Calculated properties

compound	symmetry	case	functional	result	expt.
Mg₂AsCl	No. 160	at 2 GPa	PET-OMAD-S (machine-learned potential)	lowest q = 0 optical phonon frequency ν_opt (minus sign if imaginary) 64.64 cm^-1	-
SnO₂	No. 137	-	DFT-LDA	crystallographic density D_x 7.517 g/cm^3; mean distance to the closest neighbouring atom 2.026 angstrom; lattice parameter along the a axis 3.537 angstrom; lattice constant c 5.322 angstrom; mean distance d_avg of the 8 nearest atoms from the Sn site 2.230 angstrom	SnO2 (P42/mnm): density = 6.95 g/cm³ (298 K)